DFT results

Mg6Pd(110) surface in Cmcm
functional: r2SCAN
vacuum work function: 3.64 eV

Mg2PtGa in P63/mmc, (10-12) surface
functional: r2SCAN
vacuum work function: 3.81 eV